Formula  System  Method  Remark  Molecular adsorption energy (negative if bound) [eV]
clean TiN(100)  tricarbonyl(trimethylenemethane)ruthenium adsorbed on a full inhibitor layer of N,N-dimethylaniline (bound by PhNMe2 → C8H10N* + ½ H2; 2.2 per nm²), less one molecule per cell,, supercell area of 1.78 nm²  optB88-vdW//r²SCAN+rVV10  not checked against measurements; its electronic state is in doubt  -1.13
amorphous Si3N4 with 4.3 NH2 and 4.3 NH per nm²  (2,4-dimethylpentadienyl)(ethylcyclopentadienyl)ruthenium adsorbed on a full inhibitor layer of acetic acid (bound by AcOH + NH2* → C2H3O2* + NH3; 4.3 per nm²), less one molecule per cell,, 1.16 nm² cell  optB88-vdW//r²SCAN+rVV10  not checked against measurements; one patch of a glass that a learned potential made; the slab has a lower form  -1.26
non-crystalline Al2O3 with 7.2 surface OH groups per square nanometer  bis(ethylcyclopentadienyl)ruthenium adsorbed on a full inhibitor layer of acetylacetone (enol) (bound by Hacac + OH* → C5H7O2* + H2O; 3.6 per nm²), supercell area of 1.11 nm²  rev-vdW-DF2//r²SCAN+rVV10  not checked against measurements; crowded by its periodic images; one patch of a glass that a learned potential made; the slab has a lower form  -0.66
pristine W(110)  MoCl5 adsorbed on a full inhibitor layer of trimethoxy(propyl)silane (bound by Si(nPr)(OMe)3 → SiC5H13O2* + CH2O* + ½ H2; 2.0 per nm²), supercell area of 1.48 nm²  rev-vdW-DF2//r²SCAN+rVV10  not checked against measurements; the reference layer relaxed to a lower form  -2.38